DFT results

Crystal; Method; Reactant Ni-Cl distance to the leaving group [Å]; Total Wiberg-Mayer bond index to the leaving ligand; Inverse compliance constant of the breaking bond [N/m]; Atoms-in-molecules (AIM) charge on the leaving ligand in the reactant [e]; Electronic dissociation energy to unrelaxed fragments [kJ mol⁻¹]
gas-phase reaction NiCl → Ni + Cl; PBE0-D3(BJ); 2.056; 0.73; 236; -0.56; 368